formula, symmetry, case, observed, method, remark, result
KLiBi2O6, R32, -, -, vdW-DF, -, volume 15.0 Å³/atom
As2Ga2InSb, "P3m1, trigonal", "(11-20) surface plane, 8.6 Å thin film", -, DFT-r2SCAN, -, ionization potential 5.06 eV
Se2SnZn, "R3m, rhombohedral", "point defect Bi_Se (next to 3 Sn), substitution level 1/14", -, r2SCAN+D3(BJ), doubtful: it includes the strain energy of another functional's geometry, substitution energy 1.13 eV
YGa2, P6/mmm, -, -, DFT-PBEsol, -, density of states within about 0.4 eV of the Fermi level 0.467 states/eV per atom
O2Sn, "P3221, trigonal", "point defect V_O[0], 27-atom supercell", -, DFT-r2SCAN, -, mean outward shift of the defect site's first shell of neighbours -0.257 Å; largest shift of a host atom 0.361 Å
Cd2Th, "P6/mmm, hexagonal", "(11-20) surface plane, 15.1 Å thin film", -, DFT-PBEsol, doubtful, density of states within about 0.2 eV of the Fermi level 0.939 states/eV per atom
α-cristobalite SiO2, P41212, -, "a = 4.97, c = 6.93 Å (α-cristobalite, 298 K)", DFT-PBEsol, -, lattice constant a 5.026 Å; lattice constant c 7.003 Å
AlGaIn2N6Sc2, "Cm, monoclinic", -, -, DFT-PBE, -, mean distance from Al to its 4 nearest neighbours 1.924 Å; mean distance from Sc to its 4 nearest neighbours 2.122 Å